* hydroxylated (-111) face of monoclinic-phase HfO2 bearing 2.3 terminal and 2.3 bridging OH groups per square nanometer, surface Hf atom (bonded to 6 O, and to C of the adsorbate; 1.6 Å below the adsorbate-free surface's top heavy atom) beside intact adsorbed (2,4-dimethylpentadienyl)(ethylcyclopentadienyl)ruthenium, coverage 0.76 per nm²: HSE06 ΔSCF on r2SCAN+rVV10 geometries (remark: its lab check passed, but had no case like this; its calibration, in a metal, may not carry over; less sure for a transition metal in a compound) Hf 4f7/2 core-electron binding energy (CEBE) from the adsorbate-free substrate's vacuum level on a scale anchored to one measured line 21.53 eV
* (101) face of alpha-cristobalite SiO2 carrying 4.9 hydroxyls per square nanometre as single silanols, Hf atom (in C12H34HfN4; bonded to 4 N, and to O of the surface) of reacted Hf(NEtMe)4 (turned into C12H34HfN4 (with H2 from the slab, on O)), coverage 0.61 per nm²: PBEsol ΔSCF on r2SCAN+rVV10 geometries (remark: its lab check passed, but had no case like this; its calibration, in a metal, may not carry over; other products may be lower; less sure for a transition metal in a compound) Hf 4f7/2 core-electron binding energy (CEBE) from the adsorbate-free substrate's vacuum level on a scale anchored to one measured line 21.55 eV